DFT results

Formula & Symmetry & Functional & Volume [Å³/atom] \\
\hline
orthorhombic Ti$_{2}$Ge$_{3}$ & Fmmm & DFT-r2SCAN & 16.4 \\